Formula; Space group; Theory; Remark; Formation energy referenced to the Fm3̄m phases of SnTe and PbTe [meV per atom]
tetragonal SnPbTe₂; No. 123; HSE06; doubtful: it includes the strain energy of another functional's geometry; 6.904